Computed values

orthorhombic Cs3KAu4 in #47 by r2SCAN + SOC → r2SCAN+SOC band gap 0.76 eV
Rb2ZrMo3O12 in C2/c by r2SCAN shifted to the HSE06 gap → refractive index nc at 589 nm 1.86, index of refraction along b at a wavelength of 589 nm 1.90, refractive index along a* (λ = 589 nm) 1.93
orthorhombic Eu2In in #62 by r²SCAN → mean Bader charge on europium atoms 0.98 e, mean Bader charge on indium atoms -1.96 e
tetragonal Ca2CuO2I2 in #139 by r2SCAN+rVV10 → electron band mass 1.30 m_e
hexagonal Ca2AuAl3 in #194 by r²SCAN → 400–700 nm absorption cross section per volume of a sphere in water in the small-particle limit 15 μm²/μm³, 700–1350 nm absorption cross section per volume of a sphere in water in the small-particle limit 4.8 μm²/μm³
tetragonal Sc4AgAl3 in #139 by r²SCAN → ρλ along the worst axis 18.9 ×10⁻¹⁶ Ω m²
orthorhombic NaLi2CuS2 in #72 by r2SCAN shifted to the HSE06 gap → long-wavelength index of refraction 2.04, electronic contribution to the dielectric constant 4.15, n(589 nm) 2.12, birefringence Δn at long wavelengths 0.038, birefringence (λ = 589 nm) 0.044, Abbe coefficient 18
orthorhombic Mg2Ir2Ge in #71 by r²SCAN → N(EF) including spin-orbit coupling 0.41 per eV per atom